1. an isolated pair of neutral Mg and Ba atoms, lowest electronic state found, relative to the separate atoms: scalar-relativistic r2SCAN (remark: not checked against measurements) interaction energy at a separation of 1.8 Å 9.577 eV, interaction energy at a separation of 2 Å 5.223 eV, interaction energy at a separation of 2.2 Å 2.892 eV, interaction energy at a separation of 2.4 Å 1.593 eV, interaction energy at a separation of 2.6 Å 0.877 eV, interaction energy at a separation of 2.8 Å 0.520 eV
2. two-atom system of uncharged He and Ga in free space, lowest electronic state found, relative to the separate atoms: scalar-relativistic r2SCAN (remark: not checked against measurements) interaction energy at a separation of 0.3 Å 523.4 eV, interaction energy at a separation of 0.35 Å 356.8 eV, interaction energy at a separation of 0.4 Å 254.1 eV, interaction energy at a separation of 0.45 Å 187.6 eV, interaction energy at a separation of 0.5 Å 142.3 eV, interaction energy at a separation of 0.6 Å 85.42 eV
3. two-atom system of uncharged Cl and Cs in free space, lowest electronic state found, relative to the separate atoms: scalar-relativistic MP2 (remark: not checked against measurements) interaction energy at a separation of 0.9 Å 259.7 eV, interaction energy at a separation of 1 Å 179.7 eV, interaction energy at a separation of 1.1 Å 125.0 eV, interaction energy at a separation of 1.2 Å 86.44 eV, interaction energy at a separation of 1.3 Å 58.76 eV, interaction energy at a separation of 1.4 Å 39.93 eV
4. two-atom system of uncharged N and Mo in free space, lowest electronic state found, relative to the separate atoms: scalar-relativistic MP2 (remark: not checked against measurements) interaction energy at a separation of 1.3 Å -0.571 eV, interaction energy at a separation of 1.4 Å -3.819 eV, interaction energy at a separation of 1.5 Å -5.248 eV
5. two-atom system of uncharged O and Zn in free space, lowest electronic state found, relative to the separate atoms: scalar-relativistic MP2 (remark: not checked against measurements) interaction energy at a separation of 0.4 Å 927.0 eV, interaction energy at a separation of 0.45 Å 646.2 eV, interaction energy at a separation of 0.5 Å 460.3 eV, interaction energy at a separation of 0.6 Å 248.3 eV, interaction energy at a separation of 0.7 Å 142.8 eV, interaction energy at a separation of 0.8 Å 85.02 eV
6. two-atom system of uncharged Sc and Pb in free space, lowest electronic state found, relative to the separate atoms: scalar-relativistic Hartree-Fock (remark: not checked against measurements) interaction energy at a separation of 0.3 Å 9741.4 eV, interaction energy at a separation of 0.35 Å 6546.5 eV, interaction energy at a separation of 0.4 Å 4505.1 eV, interaction energy at a separation of 0.45 Å 3191.3 eV, interaction energy at a separation of 0.5 Å 2331.3 eV, interaction energy at a separation of 0.6 Å 1320.7 eV
7. two-atom system of uncharged Ti and Ag in free space, lowest electronic state found, relative to the separate atoms: scalar-relativistic Hartree-Fock (remark: not checked against measurements) interaction energy at a separation of 0.25 Å 10612.5 eV, interaction energy at a separation of 0.3 Å 6958.0 eV, interaction energy at a separation of 0.35 Å 4674.8 eV, interaction energy at a separation of 0.4 Å 3273.3 eV, interaction energy at a separation of 0.45 Å 2362.2 eV, interaction energy at a separation of 0.5 Å 1749.7 eV
8. two-atom system of uncharged B and Hf in free space, lowest electronic state found, relative to the separate atoms: scalar-relativistic CCSD(T) (remark: not checked against measurements) interaction energy at a separation of 0.5 Å 561.5 eV, interaction energy at a separation of 0.6 Å 315.4 eV
9. two-atom system of uncharged Na and Ba in free space, lowest electronic state found, relative to the separate atoms: scalar-relativistic ωB97M-V (remark: not checked against measurements) interaction energy at a separation of 1.8 Å 8.663 eV, interaction energy at a separation of 2 Å 4.967 eV, interaction energy at a separation of 2.2 Å 3.045 eV, interaction energy at a separation of 2.4 Å 1.981 eV, interaction energy at a separation of 2.6 Å 1.338 eV, interaction energy at a separation of 2.8 Å 0.732 eV
10. an isolated pair of neutral Fe and Cu atoms, lowest electronic state found, relative to the separate atoms: scalar-relativistic Hartree-Fock (remark: not checked against measurements) interaction energy at a separation of 2 Å 1.395 eV
11. two-atom system of uncharged V and Pd in free space, lowest electronic state found, relative to the separate atoms: scalar-relativistic PBE0 (remark: not checked against measurements) interaction energy at a separation of 2 Å -1.480 eV
12. two-atom system of uncharged P and Ge in free space, lowest electronic state found, relative to the separate atoms: scalar-relativistic CCSD(T) (remark: not checked against measurements) interaction energy at a separation of 1.1 Å 47.95 eV, interaction energy at a separation of 1.2 Å 30.87 eV, interaction energy at a separation of 1.3 Å 19.05 eV, interaction energy at a separation of 1.4 Å 10.87 eV, interaction energy at a separation of 1.5 Å 5.331 eV, interaction energy at a separation of 1.6 Å 1.695 eV